Computed values

crystal  symmetry  system  theory  remark  result
substitutional F on the Ni site 3.8 Å below the Ni-terminated δ-Ni2Si(100) surface  -  axis convention b < a < c, F relaxes away from the substitutional site  rev-vdW-DF2  -  height of F above the clean surface's top atoms -3.12 Å; displacement of F from the lattice site 0.88 Å; distance from F to the nearest Si 1.75 Å; Bader charge of F -0.90 e; largest displacement of a host atom 0.30 Å
amorphous mixed oxide of indium, gallium and zinc in the atomic proportions 1:2:1  -  O atom (bonded to 2 In and 1 Ga; 3.16 Å from the defect) at interstitial H (charge +1; as a hydroxyl; nearest metals Ga at 2.4 Å, Zn at 2.7 Å, In at 2.7 Å, Ga at 2.8 Å and In at 3.0 Å)  LAK on r2SCAN geometries  such values missed their lab check; a learned potential made the glass  quadrupole coupling C_Q of ¹⁷O 4.26 MHz
a-InGaZnO4 (low density, 4.75 g/cc)  -  O atom (bonded to 1 In, 1 Ga and 1 Zn; 3.24 Å from the defect) at interstitial H (charge -1; as a hydroxyl; nearest metals Zn at 2.4 Å, In at 2.7 Å, In at 2.8 Å, Zn at 2.9 Å and In at 2.9 Å)  LAK on r2SCAN geometries  such values missed their lab check; a learned potential made the glass; metals trap two of the electrons, and in HSE06 such forms are almost never as stable as charge +1; includes a lasting rearrangement of the glass  quadrupole coupling C_Q of ¹⁷O 3.47 MHz
the reaction HCl* → Cl* + H* on Si-terminated tetragonal MoSi2(112) precovered with 3.2 CH per nm²  -  1.24 nm² cell  rev-vdW-DF2  this method missed its lab check on clean surfaces' barriers; any barrier to entering the layer is left out  energy of the transition state relative to the gas-phase reactant -0.26 eV
Al7BN8  Cm, #8  interstitial O atom (O_i), chemically ordered alloy  HSE06 hybrid DFT  a lower state may be missing; this method missed its lab check  lowest stable charge -2 e
clean rutile TiO2(110) surface  -  etch step *OH + *OH → *O + H2O(g) (H2O forming from OH and a neighbouring OH; once the site has reacted with 2 HBr), periodic surface cell, 1.15 nm² in area  ωB97M-V//r2SCAN+rVV10  not checked against measurements; sensitive to the slab's thickness; the initial surface may have a lower form  reaction energy (to the separated products) 2.37 eV; reaction energy (to the adsorbed products, before desorption) 0.59 eV
alpha-aluminium oxide  -  H–vacancy complex (H_i–V_Al), lowest-energy structure taken separately for each charge  HSE06 hybrid DFT  the spin is unsure; the supercell may bias an open shell's anisotropy; not checked against measurements  transition level above the valence band top at a hydrostatic volume change of -1.5% (0/-1) 1.374 eV; transition level above the valence band top at a hydrostatic volume change of +1.5% (0/-1) 1.364 eV; transition level above the valence band top at -2% biaxial strain in the (001) plane (0/-1) 1.335 eV; transition level above the valence band top at +2% biaxial strain in the (001) plane (0/-1) 1.212 eV; transition level above the valence band top at -1% strain under uniaxial stress along [100] in the most favourable orientation (0/-1) 1.362 eV; transition level above the valence band top at +1% strain under uniaxial stress along [100] in the most favourable orientation (0/-1) 1.339 eV
the gas-phase dissociative electron attachment e⁻ + c-C5H10 → C5H9 (SMILES [CH]1CCCC1) + H⁻  -  parent molecule: cyclopentane  ωB97M-V//ωB97X-D3(BJ)  not checked against measurements  thermochemical threshold energy at 0 K 3.29 eV
wurtzite gallium(III) nitride  P6_3mc, #186  N vacancy (VN), charge +1, atom: Ga with 3 N at 1.93 to 1.94 Å, 1.9 Å from the defect  PBEsol ΔSCF on r2SCAN geometries  such values missed their lab check, which had only other elements  core-level Ga 2p binding-energy shift (relative to the perfect crystal) 0.60 eV
isolated neutral Cr–Cr diatomic system  -  lowest-energy state found, with respect to the isolated atoms  scalar-relativistic r2SCAN  not checked against measurements  interaction energy (1.8 Å apart) -0.402 eV
H-terminated Ge(100)-(2×1), one H per surface dimer atom  -  reaction GeH4 → GeH3* + H*, 1.28 nm² of surface per supercell  r2SCAN+rVV10  -  Ge-Ge distance at the transition state (a bond that the reaction forms) 3.68 Å; H-Ge distance at the transition state (a bond that the reaction forms) 1.90 Å; Ge-H distance at the transition state (a bond that the reaction breaks) 1.57 Å; lower bound on the transition state's imaginary frequency 94 cm-1
4H-carborundum  -  vacancy–P complex (VSi–PSi), 4H polytype, charge -1, spin 1, on the hexagonal site of Si and the quasi-cubic site of Si, about Cs symmetry, nucleus: P with 4 C at 1.69 to 1.86 Å, part of the defect, 3.73 Å from the atom with the most spin  r2SCAN on HSE06 geometries  the isotropic part lacks core polarization  isotropic ³¹P hyperfine coupling a -1.79 MHz; axial ³¹P hyperfine coupling b (A∥ = a + 2b) 0.53 MHz
Ga2O3 with an amorphous structure  -  Ga atom (bonded to 4 O; 3.80 Å from the defect) at an O vacancy holding one H (charge +1; as H on metal; the missing O was bonded to 3 Ga; nearest metals Ga at 1.7 Å, Ga at 2.0 Å, Ga at 2.0 Å, Ga at 2.9 Å and Ga at 3.1 Å)  r2SCAN meta-GGA  not checked against measurements; a learned potential made the glass; without the cell's charged background, about 0.2 eV higher per unit of positive charge; with the core hole its sign may differ  initial-state Ga 1s binding-energy shift (relative to its element's mean in the defect-free film) 0.25 eV; initial-state Ga 1s binding-energy shift (relative to the same atom without the defect) 0.13 eV
zinc-blende InAs  F-43m  Si on As's site, charge -1, no free-carrier scattering, 1e20 defects/cm³  r2SCAN + T-matrix and Boltzmann transport  this method missed its lab check on dopants that give free carriers; the defect's scattering is probably a little low; the host's gap nearly or wholly closes in this functional  reduction of the lattice thermal conductivity at 300 K 14 %; added thermal resistivity at 300 K 6.9 m K/kW
Ag at the Σ3 (112)[1-10] symmetric tilt grain boundary in fcc Cu  -  substituting on the most compressed Cu site, one solute atom per 0.63 nm²  r2SCAN meta-GGA  this method missed its lab check  segregation energy from a substitutional site in bulk Cu (negative if bound) 0.22 eV
a-HfO2 (6.7 OH/nm²)  -  reaction C4H10O3P* + H2O → BuPO3H2 + OH* at a full inhibitor layer of butylphosphonic acid (bound by BuPO3H2 + OH* → PC4H10O3* + H2O; 3.3 per nm²), 1.19 nm² of surface per supercell  ωB97M-V//r2SCAN+rVV10  r2SCAN+rVV10 missed its lab check on layers' densities and losses; one patch of a glass that a learned potential made  reaction energy (from the separated reactants to the adsorbed products) -0.06 eV; reaction energy (from the separated reactants to the separated products) 2.32 eV; desorption energy of the gaseous product 2.38 eV
oxidation by aqueous peracetic acid (PAA) of the Ge–Ge bond in germanium modeled as a GeH(GeH3)(OH)–GeH3 cluster  -  microsolvated by 3 additional H2O, c(etchant) = 1 mol/L, oxidation in multiple steps  ωB97M-V/SMD//B3LYP-D4  this method missed its lab check; probably too high, as this functional overestimates saddles with a long O-O bond; ωB97M-V's barriers for Ge and SiGe are far above those from measured etch rates  gas-phase electronic part of the Gibbs energy barrier at 25 °C 61.2 kJ/mol; continuum solvation part of the Gibbs energy barrier at 25 °C -11.0 kJ/mol; zero-point part of the Gibbs energy barrier at 25 °C 2.6 kJ/mol; thermal enthalpy part of the Gibbs energy barrier at 25 °C 2.7 kJ/mol; entropic (-TΔS) part of the Gibbs energy barrier at 25 °C 50.8 kJ/mol
SiHF2 adsorbate on Mo(321)  -  -  r2SCAN+rVV10//rev-vdW-DF2  the same calculation in rev-vdW-DF2 missed its lab check  formation energy (against HF(g), SiH4(g) and H2(g)) -5.00 eV
gas-phase bond fission of WO2I yielding WO2 + I  -  -  CCSD(T)//ωB97X-D3(BJ)  not checked against measurements; some of this molecule's thresholds have a large triples correction  bond dissociation energy at 0 K 3.36 eV
GaAs(110), with one OH on each top Ga and one H on each top As  -  -  HSE06//r2SCAN+rVV10  the surface is metastable, as it has a lower form; a thin slab's edges, which may be those of its other face  valence band maximum relative to the vacuum level -5.44 eV; conduction band minimum relative to the vacuum level -3.32 eV
coherently strained Ir on Zn(0001)  -  -  RPBE  the same calculation in r2SCAN+rVV10 missed its lab check on wetting  energy per atom to add monolayer 1 from the unstrained bulk metal (negative if it wets) 0.55 eV; energy per atom to add monolayer 2 from the unstrained bulk metal 0.29 eV; energy per atom to add monolayer 3 from the unstrained bulk metal 0.01 eV; change in surface energy from the first monolayer, against the bulk metal 1.42 J/m²; binding energy per atom of the first monolayer against free atoms (positive if bound) 5.98 eV; energy per atom to bury the first monolayer under the substrate's top layer -0.58 eV
NiAl(110) (clean surface)  -  surface Al atom (bonded to 6 Ni and 2 Al, and to F of the adsorbate; 0.1 Å above the adsorbate-free surface's top heavy atom) beside reacted CF2 (split into CF (on Al and Ni) and F (on Al)), adsorbed at an areal density of 1.08/nm²  RPBE ΔSCF on r2SCAN+rVV10 geometries  its lab check passed, but had no case like this; its calibration, in a metal, may not carry over; other products may be lower  core-level Al 2p3/2 binding energy (from the Fermi level, calibrated to one measured line) 72.95 eV
bare Co(0001) slab  -  reaction [C6H5N]H* + Ru(EtCp)2 → [C6H5N]Ru(EtCp)* + EtCpH (Ru(EtCp)2 = bis(ethylcyclopentadienyl)ruthenium) at a full inhibitor layer of aniline (bound by aniline → C6H6N* + ½ H2; 2.0 per nm²), 1.47 nm² of surface per supercell  r2SCAN+rVV10  -  reacting H-C distance at the transition state 1.24 Å; reacting Ru-N distance at the transition state 2.02 Å; reacting N-H distance at the transition state 1.50 Å; reacting Ru-C distance at the transition state (shortest of 5) 2.16 Å; reacting Ru-C distance at the transition state (longest of 5) 3.01 Å
4H hexagonal SrCeO3  -  stress-free, space group P31c  r2SCAN+rVV10  not checked against measurements; the 4H hexagonal cell is probably only metastable; the 4H hexagonal cell's phonons weren't tested  shortest lattice constant 6.147 Å; middle lattice constant 6.147 Å; longest lattice constant 10.749 Å; volume per formula unit 87.94 Å³; largest displacement from an ideal site 1.28 Å
initially clean TiN(100) after adsorption of 5.6 Br atoms per nm²  -  reaction 1/2 Br2(g) → Br(surface), periodic surface cell, 0.71 nm² in area  rev-vdW-DF2//r2SCAN+rVV10  not checked against measurements  mean reaction energy (from zero up to this coverage) -1.98 eV; mean reaction energy (from 2.8 per nm² up to this coverage) -1.88 eV
short-circuited Mo(110)/wurtzite AlN(0001)/Mo(110) capacitor  -  12 cation layers thick, bcc Mo strained to match the film, abrupt interfaces, single domain  r2SCAN+rVV10  the same calculation in HSE06 missed its lab check  electron barrier (interface that the polarization points away from) 2.28 eV; electron barrier (interface that the polarization points toward) 2.93 eV; hole barrier (interface that the polarization points away from) 2.66 eV; hole barrier (interface that the polarization points toward) 2.01 eV
AlMe2(OiPr) adsorbed on bare monoclinic ZrO2(-111)  -  coverage 0.75 per nm², intact  r2SCAN+rVV10  -  shortest bond from adsorbate O to surface Zr 2.18 Å; shortest bond from adsorbate Al to surface O 1.81 Å; largest change in Al-O bond length on adsorption 0.136 Å; largest change in Al-C bond length on adsorption 0.027 Å; largest change in C-O bond length on adsorption 0.027 Å
isolated neutral Sc–Cr atom pair  -  lowest-energy state found, with respect to the isolated atoms  scalar-relativistic LDA  not checked against measurements  interaction energy (1.8 Å apart) -2.343 eV; interaction energy (2 Å apart) -2.232 eV
interstitial H in amorphous In-Zn oxide (In:Zn = 2:1)  -  168-atom sample no. 2  r2SCAN + transition-state theory  a learned potential made the glass; the activation energy is too high, to judge by measurements  activation energy of the defect's diffusivity (charge +1, 100 to 400 °C) 1.32 eV; log10 of the diffusivity's Arrhenius prefactor in cm²/s (charge +1, 100 to 400 °C) -1.0
amorphous indium zinc oxide with an atomic In:Zn ratio of 1:3  -  O atom (bonded to 2 In and 2 Zn; 2.94 Å from the defect) at an O vacancy (charge +2; the missing O was bonded to 2 In and 2 Zn; nearest metals In at 2.2 Å, Zn at 2.5 Å, Zn at 2.5 Å, In at 2.7 Å and In at 3.2 Å)  LAK on r2SCAN geometries  such values missed their lab check; a learned potential made the glass  quadrupole coupling C_Q of ¹⁷O -3.01 MHz
gas-phase reaction LaCp2(SH) → LaCp2 + SH  -  -  CCSD(T)//PBE0-D3(BJ)  not checked against measurements; a large T1 diagnostic  bond dissociation enthalpy at 298 K 400.2 kJ/mol
amorphous mixed oxide of indium, gallium and zinc in the atomic proportions 2:2:1  -  O atom (bonded to 1 Ga and 2 Zn; 2.98 Å from the defect) at interstitial H (charge +1; as a hydroxyl; nearest metals Zn at 2.4 Å, In at 2.4 Å, Zn at 2.6 Å, Ga at 2.7 Å and Zn at 2.9 Å)  HSE06 on r2SCAN geometries  such values missed their lab check; a learned potential made the glass  quadrupole coupling C_Q of ¹⁷O 4.15 MHz